r²SCAN run on glassy Sn₃₃.₃₃O₆₆.₆₇, W replacing Sn, mean over sites, EF = EV, reference phases bcc-W and grey Sn (remark: the same calculation in HSE06 failed its lab check; a learned potential made the glass; only 2 of 6 sites gave a value) finished: formation energy (charge +1) = -2.31 eV